Zn substituting for Pd (site 4 of 5) in MnPd14Cu in P4/mmm (1 in 28) was studied in PBEsol, where its D(E) averaged from about 0.4 eV below to about 0.4 eV above E_F equals 1.260 states/eV per atom, its DOS spin polarization near E_F equals 6.88 % and its maximum local spin moment equals 3.834 μB.
The (101) surface of Hf2Ni in I4/mcm (10.0 Å film) was studied in r2SCAN, where its D(E) averaged from about 0.2 eV below to about 0.2 eV above E_F equals 0.964 states/eV per atom.
Within r2SCAN, a thin film exposing the (100) face of Hf3Si (ca. 11 Å thick, outermost hafnium exchanged for titanium) is found to have a net magnetization of 0.1 μB per atom.
Within r2SCAN, the (10-10) facet of SrZn2 in P63/mmc (5.0 Å thick film) (remark: doubtful: it includes the strain energy of another functional's geometry) is found to have a γ_surf of 0.5 J/m².
Within HSE06, a neutral Bi-on-Sc antisite (site 2 of 3) in Sc5BiTe4 in Immm (30-atom cell) is found to have a D(E) averaged from about 0.4 eV below to about 0.4 eV above E_F of 0.529 states/eV per atom.
Within PBEsol, Pb3S3Se2Sn2 in I4mm is found to have a volume per atom of 26 Å³/atom.
O6Pt2Sn in C2/m was studied in SevenNet-0 (machine-learned potential) (remark: doubtful: it includes the strain energy of another functional's geometry), where its ΔH_f equals -0.8 eV atom⁻¹.
Within PBEsol, a neutral Cu vacancy in Nb2Cu3Al in P63/mmc (36-atom cell) is found to have a D(E) averaged from about 0.4 eV below to about 0.4 eV above E_F of 1.136 states/eV per atom, a DOS spin polarization near E_F of -6.24 %, a M_tot per cell of 2.961 μB and a maximum local spin moment of 0.186 μB.
BaAg2VSeS3 in P1 was studied in r2SCAN (remark: doubtful: it includes the strain energy of another functional's geometry), where its alloy formation enthalpy from the I222 parent compounds BaAg2VS4 and BaAg2VSe4 equals 2.020 meV/atom.
The (1 0 0) facet of AgGa2PtSr in P4/nmm (6.6 Å thick film) was studied in PBEsol, where its γ_surf equals 1.0 J/m².
Within vdW-DF2, a neutral H interstitial in HfTiBr6 in P-31m (24-atom cell, from the pure elements) (remark: doubtful: it includes the strain energy of another functional's geometry) is found to have an energy of formation of 0.9 eV.
Pd substituting for Pt (10-fold site) in Fe2P-type Pt2Ge in P-62m (8.33% Pd) was studied in HSE06 (remark: doubtful), where its D(E) averaged from about 0.4 eV below to about 0.4 eV above E_F equals 0.209 states/eV per atom.
Ge_Te in tetradymite-type Bi2SeTe2 (sublattice concentration 1/14) was studied in r²SCAN+D3(BJ), where its unit cell dimension a equals 4.294 Å, its unit-cell parameter c equals 30.44 Å, its average of the 3 shortest interatomic distances from the doping site equals 2.823 Å and its relative change in volume per atom equals -2.207 %.
The (11-20) surface of RbMgIrCl6 in P312 (9.4 Å film) was studied in HSEsol+SOC, where its calculated E_g^dir equals 2.317 eV.
Within HSE06+D3(BJ), an ultrathin sheet of HfSe4Te in P2/m (1L nanosheet) is found to have a calculated E_g^dir of 1.494 eV and a directionally averaged hole effective mass (harmonic mean) of 0.273 m_e.
Within r2SCAN, the (0 0 1) facet of NbScSi in P4/nmm (14.6 Å thick film) is found to have a mean NN distance of 2.757 Å, a film thickness (nucleus to nucleus) of 12.33 Å and a shortest interatomic contact of 2.722 Å.
The (1 1 0) facet of NbTi8 in I4/mmm (18.4 Å thick film) was studied in PBEsol, where its D(E) averaged from about 0.2 eV below to about 0.2 eV above E_F equals 1.778 states/eV per atom.
Neutral Zr_Hf (next to 9 Hf and 5 Pd) in Hf3Pd2Zr in P4mm (24 atoms per supercell) was studied in PBEsol, where its D(E) averaged from about 0.4 eV below to about 0.4 eV above E_F equals 0.667 states/eV per atom.
A neutral Cu interstitial in SnGe2Si5 in P-42m (32-atom cell, from the pure elements) was studied in PBEsol, where its energy of formation equals 1.3 eV.
Within HSE06, Fe3NiPt2 in P4/mmm is found to have a net magnetization of 1.9 μB per atom.
Within r2SCAN, the (0 0 1) facet of PuSb in Fm-3m (12.3 Å thick film) (remark: doubtful: the cell isn't fully relaxed) is found to have a net magnetization of 2.5 μB per atom.
The (10-10) facet of Au2U in P6/mmm (8.3 Å thick film) was studied in GAM (remark: not the ground state), where its net magnetization equals 1.3 μB per atom.
Ba3CaGa3 in P63/mmc was studied in r2SCAN, where its unit cell dimension a equals 5.784 Å and its unit-cell parameter c equals 16.36 Å.
Si_Se (site 2 of 4) in 4Hc-Se2Ta in P63mc (dopant: Si, 12.5%) was studied in HSE06, where its D(E) averaged from about 0.4 eV below to about 0.4 eV above E_F equals 0.493 states/eV per atom.